Crystal & Case & Functional & Remark & Result \\
\hline
Ga replacing As near the interface between a HfO$_2$ overlayer and GaAs(110) & 5.2 Å into the GaAs from interface 1, the upper (110) face of GaAs against HfO2, at a site bonded to 4 Ga & HISS & one site in one model; one charge is only metastable; its depth differs with its charge; the same calculation in HSE06 missed its lab check & transition level above valence band of GaAs (+2/+1) -0.01 eV \\
As vacancy with added F near the interface of Al$_2$O$_3$ on GaAs(001) terminated by Ga & 1.7 Å into the GaAs from interface 1, the upper cation-terminated (001) face of GaAs against Al2O3 & TASK & one site in one model; one charge is only metastable; includes a wider rearrangement of the stack; its depth differs with its charge; the same calculation in HSE06 missed its lab check & transition level above valence band of GaAs (+1/0) -0.26 eV \\